First-principles data

* NiSc6S4 (space group Cmcm): r2SCAN meta-GGA real relative permittivity (n² − k²) at 633 nm -3.4, ε″(633 nm) 9.3
* C3NTa6 (space group No. 146): r2SCAN meta-GGA real relative permittivity (n² − k²) at 633 nm 4.3, ε″(633 nm) 23
* intermetallic Sr2AgAu7 (space group No. 115): r2SCAN meta-GGA real relative permittivity (n² − k²) at 633 nm -4.9, ε″(633 nm) 9.7
* Y4Pt3Si (yttrium platinum silicide) (space group No. 25): r2SCAN meta-GGA real relative permittivity (n² − k²) at 633 nm 0.26, ε″(633 nm) 17
* YCoCuGe2 (yttrium cobalt copper germanide) (space group No. 119): r2SCAN meta-GGA real relative permittivity (n² − k²) at 633 nm -0.95, ε″(633 nm) 17
* Ce2ScB6C3 (space group P6/mmm): r2SCAN meta-GGA real relative permittivity (n² − k²) at 633 nm -1.1, ε″(633 nm) 19
* MgAlGe (magnesium aluminum germanide) (space group No. 62): r2SCAN meta-GGA real relative permittivity (n² − k²) at 633 nm -0.76, ε″(633 nm) 23
* Mg2Ni3Si2 (magnesium nickel silicide) (space group No. 51): r2SCAN meta-GGA real relative permittivity (n² − k²) at 633 nm -7.1, ε″(633 nm) 19
* CaAu6Si2 (space group P4/mmm): r2SCAN meta-GGA real relative permittivity (n² − k²) at 633 nm -9.1, ε″(633 nm) 19
* intermetallic Sc3MoAl8 (space group No. 160): r2SCAN meta-GGA real relative permittivity (n² − k²) at 633 nm 2.5, ε″(633 nm) 28
* intermetallic Rh2ZrAl (space group No. 225): r2SCAN meta-GGA real relative permittivity (n² − k²) at 633 nm 2.8, ε″(633 nm) 15
* YFeNi (space group Imma): r2SCAN meta-GGA real relative permittivity (n² − k²) at 633 nm -4.3, ε″(633 nm) 22
* Y6PdSi2 (yttrium palladium silicide) (space group No. 189): r2SCAN meta-GGA real relative permittivity (n² − k²) at 633 nm 2.2, ε″(633 nm) 12
* Pa3Ni4Si4 (protactinium nickel silicide) (space group No. 71): r2SCAN meta-GGA real relative permittivity (n² − k²) at 633 nm 2.6, ε″(633 nm) 24
* intermetallic NiGa5 (space group No. 140): r2SCAN meta-GGA real relative permittivity (n² − k²) at 633 nm -14, ε″(633 nm) 54
* intermetallic Ba2Pd3InGa4 (space group No. 115): r2SCAN meta-GGA real relative permittivity (n² − k²) at 633 nm -8.1, ε″(633 nm) 16
* intermetallic Cu5Zn7 (space group No. 12): r2SCAN meta-GGA real relative permittivity (n² − k²) at 633 nm -12, ε″(633 nm) 8.2
* BaSr5Au6 (space group Cmmm): r2SCAN meta-GGA real relative permittivity (n² − k²) at 633 nm -3.9, ε″(633 nm) 5.5
* intermetallic WRh5Zn4 (space group No. 123): r2SCAN meta-GGA real relative permittivity (n² − k²) at 633 nm -4.2, ε″(633 nm) 18
* intermetallic BaYPd2Ga2 (space group No. 164): r2SCAN meta-GGA real relative permittivity (n² − k²) at 633 nm -4.7, ε″(633 nm) 9.2
* intermetallic La2Ni2Zn (space group No. 71): r2SCAN meta-GGA real relative permittivity (n² − k²) at 633 nm 0.06, ε″(633 nm) 23
* V2AlSb3 (space group P-4m2): r2SCAN meta-GGA real relative permittivity (n² − k²) at 633 nm 16, ε″(633 nm) 24
* ScCo2B4 (scandium cobalt boride) (space group No. 71): r2SCAN meta-GGA real relative permittivity (n² − k²) at 633 nm 5.6, ε″(633 nm) 20
* La2Ni2GeSi (space group P-6m2): r2SCAN meta-GGA real relative permittivity (n² − k²) at 633 nm -0.85, ε″(633 nm) 12